At the HSE06@PBE level, a (010)-oriented surface of thenardite (Na2SO4) in Fddd, No. 70 (12.2 Å thick) shows a computed minimum direct energy gap of 6.134 eV. At the GGA-PBEsol level, a (010)-oriented surface of hafnium tin oxide HfSnO4 in Cmmm, No. 65 (3.4 Å thick) shows a surface energy of 2.09 J/m2.